Calculated properties

Task: estimate the harmonic transition-state theory on optB88-vdW//rev-vdW-DF2 result for splitting of Mo(CO)₅* into co-products Mo(CO)₄* and CO* on the (321) face of molybdenum (remark: the same calculation in rev-vdW-DF2 missed its lab check on barriers; the barrier may be too low, as DFT didn't follow the whole path).
Answer: decadic logarithm of the forward rate coefficient in s⁻¹ at 200 °C 11.6, decadic logarithm of the forward rate coefficient in s⁻¹ at 300 °C 11.9, decadic logarithm of the forward rate coefficient in s⁻¹ at 400 °C 12.0 and log10 k_b (s⁻¹ per site, unit coverages) at 300 °C 2.5

Q: What does harmonic transition-state theory on rev-vdW-DF2 give for the reaction Al(CH3)2Cl2* → Al(CH3)Cl2* + CH3* on Al-terminated Al3Ti(110) (remark: this method missed its lab check on barriers)?
A: The decadic logarithm of the forward rate coefficient in s⁻¹ at 200 °C is 2.1, the decadic logarithm of the forward rate coefficient in s⁻¹ at 300 °C is 4.0, the decadic logarithm of the forward rate coefficient in s⁻¹ at 400 °C is 5.4 and the log10 k_b (s⁻¹ per site, unit coverages) at 300 °C is 0.7.